An iron substitutional on carbon in 4H-SiC (4H, C k site, neutral charge state, off-site Fe (interstitial–vacancy-like)) was studied in HSE06 (remark: from a small supercell, whose images affect the defect strongly), where its on-site force constant of Fe along the softest direction equals 13.9 eV/Å², its middle eigenvalue of the on-site force-constant matrix of Fe equals 28.6 eV/Å² and its Fe self-force constant along the stiffest principal axis equals 28.7 eV/Å².
Within HSE06, interstitial Fe in C (space group Fd-3m) (charge -1, 1 unpaired electron) (remark: rough, as its spin state depends on the k-points) is found to have an on-site force constant of Fe along the softest direction of 38.2 eV/Å², a middle eigenvalue of the on-site force-constant matrix of Fe of 58.2 eV/Å² and a Fe self-force constant along the stiffest principal axis of 81.5 eV/Å².
Within HSE06, an iron substitutional on aluminum in AlN (-1 charge state with 4 unpaired e⁻) is found to have an on-site force constant of Fe along the softest direction of 5.0 eV/Å², a middle eigenvalue of the on-site force-constant matrix of Fe of 12.6 eV/Å² and a Fe self-force constant along the stiffest principal axis of 20.4 eV/Å².